orthorhombic CrFeAs₂ in Pnnm, no. 58 was studied in r2SCAN+DMFT at 600 K with a fixed double counting, where its resistivity's change with a tenth of the assumed scattering rate equals 14 %, its paramagnet's power factor at 600 K by DMFT equals 2.5 μW/(cm K²) and its paramagnet's electronic thermal conductivity at 600 K by DMFT equals 9.8 W/(m K).
Hf₂AlC MAX phase (202̄1) was studied in DFT-r2SCAN, where its surface energy equals 2.09 J/m².